Simulation summary

compound  space group  system  method  result  lab value
orthorhombic tin(II) oxide  Pmn21  ε_biax = -0.5% in the (100) plane  r2SCAN+D3(BJ)  lattice parameter a 3.309 Å; crystallographic density Dx 5.879 g cm⁻³; average nearest-neighbor distance 2.121 Å; shortest O–X distance (X in the first shell) 2.121 Å; maximum distance from O to its first-shell neighbors 2.132 Å  unstrained SnO (tetragonal, P4/nmm): density = 6.446 g/cm³ (273 K)
trigonal intermetallic ScTa6Nb2  P-3m1  -  PET-OMat-S (machine-learned potential)  compression modulus 154 GPa  -
rhombohedral AlGaInScS6  R3  -  r2SCAN  calculated Eg (direct) 1.938 eV  -
hexagonal manganese cobalt phosphide MnCoP  P-62m  lattice parameters set to MnRhP values  PBEsol  magnetization M 1.0 μB/atom  unstrained MnCoP (Pnma): saturation moment per atom = 1 μB (approximate)